Simulation summary

Within PBEsol, a TiZrPb2O6(010) slab (Amm2) (thickness t = 12.0 Å) is found to have a mean distance to the nearest neighbour of 2.033 Å, a distance between the film's outermost nuclei of 11.65 Å and a shortest distance between two atoms of 1.757 Å.
Within r2SCAN, Al replacing Zn (AlZn) in ZnMg3O4 (P2/m) (1/4 substitution) is found to have a lattice constant a of 5.182 Å, a lattice constant b of 2.998 Å, a lattice constant c of 9.939 Å, a mean distance from the doped site to its 6 nearest neighbours of 1.959 Å and a change in volume per atom of 1.016 %.
Within TPSS, CsCl-type CoBe is found to have a density of states within about 0.4 eV of the Fermi level of 0.874 states/eV per atom, a spin polarisation near the Fermi level of -40.04 % and a largest spin moment on one atom of 0.348 μB.
A 2D sheet of HgPBr (Cm) (layer count 2) was studied in PBE+D3(BJ), where its cleavage energy equals 0.44 J/m2.
A neutral As vacancy (VAs) (site 1 of 3) in Ga4As3Sb (R3m) (32-atom supercell, elemental reference states) was studied in PBE, where its defect formation energy equals 2.33 eV.
Within PET-OMAD-S (machine-learned potential), Pd2Se2TeS (P21) is found to have a bulk modulus of 39 GPa.
Within LDA, a neutral Al vacancy in GaAlN2 (P3m1) (36-atom cell) (remark: doubtful: the moment doesn't fit the electron count, so bands are partly filled on this k-mesh) is found to have a calculated widest gap near the Fermi level of 2.512 eV and a calculated gap between filled and empty levels of 0.000 eV.
Within r2SCAN, a Ru(0001) slab (thickness t = 10.6 Å) is found to have a density of states within about 0.2 eV of the Fermi level of 1.081 states/eV per atom.
Ga replacing Si (GaSi) in tetragonal Pt2Si (1/8 substitution) was studied in PBE (remark: doubtful: the cells may differ in a second way, such as a distortion that only some of them made, so their differences needn't come from the stated change), where its density of states within about 0.4 eV of the Fermi level equals 0.346 states/eV per atom.
a Ta3CN2(010) slab (Amm2) (thickness t = 13.5 Å) was studied in PBEsol, where its mean distance to the nearest neighbour equals 2.052 Å, its distance between the film's outermost nuclei equals 12.63 Å and its shortest distance between two atoms equals 1.961 Å.
A 2D sheet of Zr2HfSe6 (P-31m) (layer count 2) was studied in PBE+D3(BJ), where its electron affinity equals 5.17 eV.
Y replacing Ba (YBa) in ZnBa2TeO6 (I4/mmm) (1/6 substitution) was studied in PET-OMat-S (machine-learned potential), where its substitution energy equals -0.86 eV.
Within PBEsol, the (11-20) surface of GeMg2Se3 (P-3m1) (3.9 Å film) is found to have an electron affinity of 3.35 eV.
Within PW91, PbSi3Ge2Sn2 (Fmm2) is found to have a density of states within about 0.4 eV of the Fermi level of 0.092 states/eV per atom.
Within RPBE, a SnSi3(010) slab (Fmm2) (14.4 Å thick hydrogen-passivated film) is found to have an ionization energy of 4.25 eV.
Cu2AgCo2 (C2/m) was studied in EAM (force field), where its lowest optical phonon at the zone centre (negative if imaginary) equals 124.5 cm⁻¹.
Within PBE, a ZnMnTe2(10-10) slab (P-3m1) (thickness t = 14.2 Å) is found to have a density of states within about 0.2 eV of the Fermi level of 0.353 states/eV per atom, a spin polarisation near the Fermi level of 9.38 % and a largest spin moment on one atom of 4.231 μB.
Within PET-MAD-S 1.6 (machine-learned potential), a 2D sheet of SbP2 (P21/m) (1 layer thick) (remark: doubtful: it includes the strain energy of another functional's geometry) is found to have an energy of formation of 0.25 eV/atom.
Within r2SCAN, a Co3Ru2Si5(110) slab (P4/mmm) (thickness t = 4.1 Å) is found to have a work function of 5.05 eV.
Within PBE, the (0001) surface of Au2Cu (P-3m1) (19.9 Å film) is found to have a density of states within about 0.2 eV of the Fermi level of 0.292 states/eV per atom.
Mg8Si3Ge (Pm-3m) was studied in PBE, where its bulk modulus equals 54 GPa.
N replacing C (NC) in zinc blende SiC (3.7% N doping) was studied in PBE, where its calculated widest gap near the Fermi level equals 1.353 eV and its calculated gap between filled and empty levels equals 0.000 eV. Experimentally, undoped SiC (3C, zincblende, F-43m) has a band gap of 2.4 eV (298 K).
Within PBE+D3(BJ), Bi replacing Se (BiSe) (site 1 of 3) in MoW3S5Se3 (Cm) (1/6 substitution) (remark: doubtful: the moment doesn't fit the electron count, so bands are partly filled on this k-mesh) is found to have a net spin moment of the cell of 0.721 μB and a largest spin moment on one atom of 0.087 μB.
WTiCN (P3m1) was studied in LDA (remark: without LO-TO splitting), where its top optical phonon equals 752 cm-1.
Within r2SCAN, a neutral B vacancy (VB) (next to 1 As and 3 Sb) in B2SbAs (R3m) (32-atom supercell, elemental reference states) is found to have a defect formation energy of 0.83 eV.
Within PBE+D3(BJ), GaIn3Se3S (Cm) is found to have a lattice constant a of 16.44 Å, a lattice constant b of 3.920 Å, a lattice constant c of 6.797 Å, a density of 5.225 g/cm³, a mean distance to the nearest neighbour of 2.545 Å and a β of the conventional cell of 97.46 °.
Within PBEsol, Sc replacing Zr (ScZr) (site 3 of 3) in SnZr2Hf3 (Pmm2) (1/8 substitution) is found to have a density of states within about 0.4 eV of the Fermi level of 0.935 states/eV per atom.
a NbHfCN(11-20) slab (P3m1) (thickness t = 4.6 Å) was studied in PBE, where its density of states within about 0.2 eV of the Fermi level equals 0.749 states/eV per atom.
a wurtzite BP(11-20) slab (thickness t = 11.2 Å) was studied in PBEsol, where its ionization energy equals 5.46 eV.
a beta-FeP4(001) slab (thickness t = 19.2 Å) was studied in PBEsol (remark: doubtful), where its calculated band gap equals 0.00 eV. Experimentally, bulk FeP4 (monoclinic, P21/c) has a band gap of 0.32 eV (300 K, thermal gap, twice the resistivity activation energy, resistivity vs temperature).
Co3Ir6Ag2Cu (Pm) was studied in PBEsol, where its density of states within about 0.4 eV of the Fermi level equals 1.150 states/eV per atom, its spin polarisation near the Fermi level equals 0.39 %, its largest spin moment on one atom equals 1.384 μB and its energy of mixing from Co9Ag2Cu and Ir9Ag2Cu in the Pm structure equals 5.551 meV/atom.
Within PBE, AgCoV (Imm2) (remark: doubtful) is found to have a volume of 13.9 Å³/atom.